Calculated properties

crystal & symmetry & functional & remark & result \\
\hline
Rb2CaCl4 & I4/mmm & B3LYP & - & theoretical band gap 6.5 eV \\
TaVCrRu & P4mm, #99 & HSEsol & - & theoretical band gap 0.0 eV \\
Ti$_7$Cr & Cmmm, #65 & DFT (r2SCAN) & without LO-TO splitting & top optical phonon 273 cm-1 \\
ZrMoC$_2$ & P6$_3$/mmc, #194 & HSE12+SOC & - & theoretical band gap 0.0 eV \\
In$_3$BNSb$_3$ & R3m, #160 & DFT (r2SCAN) & - & density of states within about 0.2 eV of the Fermi level 0.244 states/eV per atom \\
Zr$_3$S$_2$Se$_4$ & P3m1, #156 & DFT (LDA) & - & volume 23 Å³/atom \\
TaRhGe & F-43m & DFT (LDA) & - & energy of formation -0.6 eV/atom \\
Al2Si2O7 & C2/m & sX-LDA & - & theoretical smallest direct gap 7.022 eV \\